DFT-PBEsol gives a substitutional Al impurity at the As site (AlAs) in trigonal BaSbAs (space group P3m1, no. 156) (1 of 9 replaced) (remark: doubtful: the cells may differ in a second way, such as a distortion that only some of them made, so their differences needn't come from the stated change) a density of states within about 0.4 eV of the Fermi level of 0.422 states/eV per atom. DFT-r2SCAN predicts that Hf substituting for Sc (8-fold site) in Sc5Si3 (space group P63/mcm) (1 in 30) has a density of states within about 0.4 eV of the Fermi level of 0.615 states/eV per atom. r2SCAN+SOC predicts that orthorhombic Mg-Ni-Ga compound Mg2NiGa8 (space group Cmmm, no. 65) has a density of states within about 0.4 eV of the Fermi level of 0.335 states/eV per atom. r2SCAN+SOC predicts that monoclinic SrCaN4 (strontium calcium nitride) (space group C2, no. 5) has a density of states within about 0.4 eV of the Fermi level of 0.452 states/eV per atom. DFT-r2SCAN gives a substitutional Se impurity at the As site (SeAs) in tetragonal Sc2AsSb (space group P4/mmm, no. 123) (1 of 8 replaced) a density of states within about 0.4 eV of the Fermi level of 0.174 states/eV per atom. DFT-r2SCAN gives a substitutional N impurity at the C site (N_C) (site 4 of 4) in triclinic Ta7VC8 (tantalum vanadium carbide) (space group P-1, no. 2) (1 of 16 replaced) a density of states within about 0.4 eV of the Fermi level of 0.323 states/eV per atom. HSE12s predicts that a substitutional Au impurity at the Ti site (AuTi) in delta′-dititanium nitride (1 of 20 replaced) has a density of states within about 0.4 eV of the Fermi level of 0.369 states/eV per atom. DFT-HSE06 gives orthorhombic Sr4MoVO8 (strontium molybdenum vanadium oxide) (space group Cmmm, no. 65) a density of states within about 0.4 eV of the Fermi level of 0.021 states/eV per atom, a spin polarisation near the Fermi level of 73.77 % and a largest spin moment on one atom of 1.468 μB. BEEF-vdW predicts that a substitutional Ni impurity at the Co site (NiCo) in tetragonal Mn-Co-Ga compound MnCoGa2 (space group P4/mmm, no. 123) (1 of 8 replaced) has a density of states within about 0.4 eV of the Fermi level of 0.532 states/eV per atom, a spin polarisation near the Fermi level of -17.85 %, a net spin moment of the cell of 19.41 μB and a largest spin moment on one atom of 2.754 μB. DFT-PBEsol predicts that a substitutional Se impurity at the Br site (SeBr) (4-fold site) in orthorhombic Na2FeBr4 (sodium iron bromide) (space group Cmmm, no. 65) (1 of 16 replaced) has a density of states within about 0.4 eV of the Fermi level of 0.330 states/eV per atom, a spin polarisation near the Fermi level of -82.54 %, a net spin moment of the cell of 17 μB and a largest spin moment on one atom of 3.646 μB. DFT (LDA) gives CaTi2O4 (space group Cmcm) a density of states within about 0.4 eV of the Fermi level of 0.431 states/eV per atom. DFT-r2SCAN predicts that TaW3Mo2N6 (space group Cm) has a density of states within about 0.4 eV of the Fermi level of 0.473 states/eV per atom.